Calculations on the etch step (*Ge)GeF3 + H2O(g) → *GeH + GeF3(OH)(g) (H2O breaking the last Ge-Ge back bond; once the site has reacted with 2 HF) on Ge(100)-(2×1), with one H on each dimer atom (1.28 nm² cell) with HSE06-D3(BJ)//r²SCAN+rVV10 with a ωB97M-V cluster correction (remark: not checked against measurements; may include the relief of strain in an etched pit) yield a reaction energy (from the separated reactants to the separated products) of 0.56 eV, a reaction energy (from the separated reactants to the adsorbed products, before desorption) of 0.09 eV and a desorption energy of the gaseous product of 0.47 eV. Calculations on a surface Ru atom (bonded to 6 Al and 4 Ru, and to Ti of the adsorbate; 0.1 Å below the adsorbate-free surface's top heavy atom) beside reacted TiCl4 (split into Cl3Ti (on Al and Ru) and Cl (on Al and Ru)) on bare RuAl (110) substrate (adsorbed at an areal density of 1.00/nm²) with PBEsol ΔSCF on r²SCAN+rVV10 geometries (remark: its lab check passed, but had no case like this; other products may be lower) yield a core-level Ru 3d5/2 binding-energy shift (relative to the substrate's own line) of 0.43 eV. With HSE06, we obtain for interstitial hydrogen in amorphous InGaZnO₄ quenched at 3 K/ps (remark: a learned potential made the glass; not checked against measurements; leaves out levels buried in the valence band; some of its traps are shallow in r2SCAN, and may ionise in a larger cell) a standard deviation over sites of the filled Kohn-Sham defect level (charge -1, as a hydroxyl beside two trapped electrons) of 0.47 eV. With RPBE, we obtain for the Al/TiN/Al trilayer of fcc Al(111) and rock-salt TiN(001), the TiN being 4 atomic planes thick (bottom → top, 12:10:12 in-plane cells, strain ε_max = 3.7%, 0° between close-packed rows, aligned leads) (remark: the same calculation in r2SCAN missed its lab check; an idealized interface) a work of adhesion (between the TiN and the upper Al) of 0.61 J/m². With PBE0-D3(BJ), we obtain for gaseous TiCl3(NH2) a dipole moment of 2.93 D, a HOMO energy of -8.51 eV, a calculated HOMO-LUMO gap of 5.37 eV, a zero-point energy of 75.2 kJ/mol, a standard entropy at 298 K of 384 J/(mol K) and a harmonic wavenumber of the strongest infrared band of 493 cm-1. Calculations on a free-standing (101) slab of polar orthorhombic (Pca21) Hf₀.₅Zr₀.₅O₂ with 16 cation layers (c-axis polarization, alternating hafnium and zirconium planes, uncovered surfaces) with PBEsol on r²SCAN+rVV10 geometries (remark: not checked against measurements; unsure, as the film's gap is nearly or fully closed in r2SCAN+rVV10; includes the effect of the field from its faces' net charge; it may have no barrier to the lower form; only metastable) yield an excess energy per surface area (mean of both faces, relative to the crystal) of 2.061 J/m² and an energy relative to the bulk monoclinic (P21/c) phase of 351.1 meV per cation. Calculations on gaseous SiCl2(NHtBu)⁺ (singlet, cation of: (tert-butylamido)dichlorosilicon) with ωB97X-D3(BJ) yield a Si-Cl distance (center to ligand) of 1.961 Å, a Si-N distance of 1.628 Å, a Cl-Si-Cl angle of 117 degrees, a smallest Cl-Si-N angle of 119 degrees and a largest Cl-Si-N angle of 124 degrees. With HSE06 on r²SCAN geometries, we obtain for Cu interstitial in a-TeO₂ (ensemble mean over amorphous models, lowest-energy site in each) (remark: not checked against measurements; a learned potential made the glass) a transition level above valence band (+2/+1) of 1.86 eV and a transition level above valence band (+1/-1) of 2.37 eV. With r²SCAN-D4//ωB97X-D3(BJ), we obtain for WF₄Cl⁻ formation by electron attachment to gas-phase WF₄Cl₂ with loss of a neutral chlorine atom (remark: not checked against measurements) a thermochemical threshold energy at 0 K of 1.07 eV. With r²SCAN+rVV10, we obtain for WCl5 adsorbed on Si0.5Ge0.5(100)-(2×1), with one H on each dimer atom (coverage 0.82 per nm², intact) (remark: one random arrangement of the alloy) a shortest bond from adsorbate W to surface H of 1.90 Å and a largest change in W-Cl bond length on adsorption of 0.053 Å. With transition-state theory on optB88-vdW//r²SCAN+rVV10 (no better than guessing on published processes), we obtain for the initial uptake of methoxo(methyl)bis(methylcyclopentadienyl)hafnium with no inhibitor on bare cubic TaN(100), distorted versus amorphous SiO2 with 4.1 OH per nm² (precursor gas at 10 Pa) (remark: r2SCAN+rVV10 missed its lab check on sticking probabilities; first steps on ideal surfaces, not a film's selectivity; one patch of a glass that a learned potential made; the reference surface relaxed to a lower form; the slab has a lower form; this approach missed its lab check on selectivity; uptake on TaN(100) may be too high) a log10 of the uptake rate on TaN(100) over that on SiO2 (150 °C) of 0.0 and a log10 of the uptake rate on TaN(100) over that on SiO2 (250 °C) of 0.0. Calculations on SiGe cluster model Si(GeH₃)(SiH₃)(OH)-H undergoing Si-H oxidation by aqueous HO₂⁻ (3 extra explicit H2O, [etchant] = 1 M, multistep oxidation pathway) with ωB97M-V/C-PCM//B3LYP-D4 (remark: this method missed its lab check) yield a Gibbs energy barrier at 25 °C (largest rise from the reactants or any minimum reached first) of 60.3 kJ/mol and a log10 of the Eyring rate per bond in s⁻¹ (25 °C, 1 mol/L of etchant) of 2.2. With r²SCAN on r²SCAN+rVV10 geometries, we obtain for a free-standing (100) slab of polar orthorhombic (Pca21) HfO₂ with 6 cation layers (La-doped in the outermost cation plane, 2 Hf replaced and 1 O removed per 1×2 cell of 51 Å², no adsorbates, polar axis c) (remark: the same calculation in r2SCAN+rVV10 missed its lab check; the doped film is only metastable; the doped film is only metastable with the dopants in the middle) a segregation energy from the film's middle (negative if favorable) of -1.469 eV per La. With HSE06 (partly with r²SCAN force constants) + T-matrix and Boltzmann transport, we obtain for Br on As's site in zinc-blende GaAs (F-43m) (charge +2, no free-carrier scattering, 1e20 defects/cm³) (remark: the same calculation in r2SCAN missed its lab check on dopants that give free carriers) a mean phonon-defect scattering rate from the mass change alone (0.5 THz) of 5.3e-05 ns⁻¹, a mean phonon-defect scattering rate from the mass change alone (1 THz) of 0.0010 ns⁻¹, a mean phonon-defect scattering rate from the mass change alone (1.5 THz) of 0.0073 ns⁻¹, a mean phonon-defect scattering rate from the mass change alone (2 THz) of 0.053 ns⁻¹, a mean phonon-defect scattering rate from the mass change alone (3 THz) of 0.10 ns⁻¹ and a mean phonon-defect scattering rate from the mass change alone (4 THz) of 0.033 ns⁻¹. Calculations on an unsupported nanowire of diameter 0.78 nm with its axis along [111], made of ScAl₃ (Pm3̄m, cubic) (20 atoms per unit cell, composition Al₁₅Sc₅, T = 300 K, transport along the wire axis) with r2SCAN (remark: not checked against measurements; magnetic here, unlike the bulk, perhaps spuriously; another spin state competes) yield a ballistic conductance of 1.52 G₀, a ballistic conductance per cross-sectional area of 0.244 ×10¹⁵ S/m², a ratio to the bulk's ballistic conductance per area of 0.446, a ratio to the bulk's conductivity (at the same constant relaxation time) of 0.131 and a share of the ballistic conductance in the better-conducting spin channel of 62 %. With ωB97X-D3(BJ), we obtain for gaseous BMe(NMe2)2 (name: bis(dimethylamino)(methyl)borane) a B-C distance (center to ligand) of 1.596 Å, a B-N distance (center to ligand) of 1.432 Å, a smallest C-B-N angle of 119 degrees, a largest C-B-N angle of 121 degrees and a N-B-N angle of 120 degrees. With HSE06 on r²SCAN geometries, we obtain for an O atom (neighbours Zn at 1.97 Å (which has 4 O), In at 2.11 Å (4 O), In at 2.17 Å (6 O); 2.33 Å from the defect) at an O vacancy (charge +2; the missing O was bonded to 3 In and 1 Zn; nearest metals In at 2.1 Å, In at 2.2 Å, Zn at 2.3 Å, In at 2.7 Å and Zn at 3.2 Å) in amorphous In-Zn-O with In:Zn = 2:1 (remark: such values missed their lab check; a learned potential made the glass; includes a lasting rearrangement of the glass) a quadrupole coupling C_Q of ¹⁷O of 5.16 MHz and a field-gradient asymmetry η of 0.38. With RPBE, we obtain for the Y vacancy on Al/Y-terminated D019 Al3Y(0001) (ideal cut) (remark: not checked against measurements; its lowest form is Al vacancy plus Al on Y's site; this ideal face wouldn't be stable in equilibrium) an effective formation energy (against the bulk, stoichiometric crystal at 300 °C) of 0.80 eV. Calculations on the reaction PhSH → SPh* + H* (by S-H scission; PhSH = benzenethiol) on bare Mo(110) surface (1.12 nm² supercell) with RPBE//r²SCAN+rVV10 (remark: not checked against measurements) yield a reaction energy (from the separated reactants to the adsorbed products) of -3.05 eV. Calculations on the reaction NH2* + BuSH → SBu* + NH3 (BuSH = butanethiol) on (101)-oriented α-cristobalite SiO₂ capped with 4.9 NH₂ per nm² of surface (1.63 nm² supercell) with r²SCAN+rVV10 (remark: the slab has a lower form; the surface is metastable, as it has a lower form) yield a Bader charge of the reacting Si atom at the transition state of 3.30 e, a Bader charge of the reacting N atom at the transition state of -1.49 e, a Bader charge of the reacting S atom at the transition state of -0.65 e and a Bader charge of the reacting H atom at the transition state of 0.47 e. Calculations on the gas-phase reaction MoO2(OH)2 → MoO2(OH) + OH with r²SCAN-D4//PBE0-D3(BJ) (remark: not checked against measurements) yield a bond dissociation enthalpy at 298 K of 458.0 kJ/mol. With RPBE, we obtain for N at the Σ9 (111)/(-1-15)[1-10] asymmetric tilt grain boundary in fcc Cu (one solute atom per 1.00 nm²) (remark: only its sign in r2SCAN was checked against measurements) a Rice-Wang change in the work of separation per solute atom (negative if embrittling) (solute at its most stable site on either fracture surface) of -0.98 eV. With r2SCAN, we obtain for Cu incorporated on the Si sublattice in 4H-SiC (hexagonal Si site, spin moment 2 μB in charge state +1 and 3 μB in charge state 0) (remark: the spin is unsure; one charge would lose its carrier to a band; such barriers missed their lab check, and real ones can be far lower) a classical capture barrier from the configuration-coordinate curves (hole capture at charge 0) of 0.04 eV and a Marcus capture barrier (hole capture at charge 0) of 0.04 eV. Calculations on the gas-phase dissociation GaMe(NMe2)2⁻ → Ga(NMe2)2 + CH3⁻ with ωB97M-V//ωB97X-D3(BJ) (remark: not checked against measurements; the ion is at best metastable) yield a dissociation energy at 0 K of 3.14 eV. With r2SCAN, we obtain for an In atom (bonded to 5 O; 3.18 Å from the defect) at interstitial H (charge -1; as H on metal; nearest metals Ga at 1.6 Å, Ga at 2.9 Å, Ga at 3.1 Å, In at 3.2 Å and In at 3.2 Å) in amorphous oxide with a metal composition of In:Ga:Zn = 1:4:1 (remark: such values missed their lab check, which had only other elements; a learned potential made the glass; usually not the lowest form at this charge; includes a lasting rearrangement of the glass) a quadrupole coupling C_Q of ¹¹⁵In of -147 MHz and a field-gradient asymmetry η of 0.66. With r²SCAN + T-matrix, we obtain for interstitial Cu in MgO (Fm-3m) (charge +1) (remark: not checked against measurements; the defect's scattering is probably a little low; a weak resonance can come from the cell's size; rough, as an atom is too loosely held to be harmonic) a resonant phonon-scattering frequency of 1.1 THz. Calculations on the reaction [C5H14NSi]* + HfI4 → I* + [C5H14NSi]HfI3* at a full inhibitor layer of (dimethylamino)trimethylsilane (bound by SiMe3(NMe2) → SiC5H14N* + ½ H2; 2.0 per nm²) on bare W(110) surface (supercell area 1.48 nm², p_gas = 10 Pa) with transition-state theory on rev-vdW-DF2//r²SCAN+rVV10 (remark: not checked against measurements; the top may be a constrained point on the way into the layer; with estimated vibrations) yield a log10 of the rate constant of the reaction from the adsorbed state in s⁻¹ (250 °C) of 1.0. With PBEsol, we obtain for chlorine at the Σ7 (321)[1̄11] symmetric tilt grain boundary in fcc iridium (1 solute atom per 0.83 nm²) (remark: only its sign in r2SCAN was checked against measurements) a Rice-Wang change in the work of separation per solute atom (negative if embrittling) (solute left where the cleavage finds it) of -3.34 eV. Calculations on the gas-phase silylation reaction InF₃ + Si₂H₆ → In(SiH₃)F₂ + SiH₃F with transition-state theory with Eckart tunneling on PBE0-D3(BJ)//ωB97X-D3(BJ) (remark: not checked against measurements) yield a log10 of the rate constant in cm³ molecule⁻¹ s⁻¹ (100 °C, high-pressure limit) of -15.6, a log10 of the rate constant in cm³ molecule⁻¹ s⁻¹ (200 °C, high-pressure limit) of -15.4, a log10 of the rate constant in cm³ molecule⁻¹ s⁻¹ (300 °C, high-pressure limit) of -15.2 and a log10 of the rate constant in cm³ molecule⁻¹ s⁻¹ (400 °C, high-pressure limit) of -15.0. Calculations on S incorporated on the As sublattice in cubic BAs (F4̄3m, cubic) (charge state +1, free-carrier scattering neglected, defect concentration 1 × 10²⁰ cm⁻³) with HSE06 (partly with r²SCAN force constants) + T-matrix and Boltzmann transport (remark: the same calculation in r2SCAN missed its lab check on dopants that give free carriers) yield a lattice thermal conductivity at 200 K of 367 W/(m K), a lattice thermal conductivity at 400 K of 223 W/(m K) and a lattice thermal conductivity at 600 K of 172 W/(m K). Calculations on the (20-21) surface of VSi2 (P6222) (outer planes as cut: VSi2/VSi2/Si/VSi at depths of 0.0/0.6/1.2/1.3 Å) with rev-vdW-DF2 (remark: not checked against measurements) yield a work function of 4.54 eV. In the lab, VSi2 (P6222) shows a work function of 3.2 eV (298 K). With DD-RSH-CAM, we obtain for W incorporated on the Y sublattice in C-type Y₂O₃ (Wyckoff 8a site, 6-fold coordinated by O, mean neighbour distance 2.28 Å) a distance from the W atom to its nearest neighbour, O (charge 0) of 2.19 Å, a displacement of the W atom from the lattice site (charge 0) of 0.00 Å, a distance from the W atom to its nearest neighbour, O (charge -1) of 2.18 Å and a displacement of the W atom from the lattice site (charge -1) of 0.12 Å.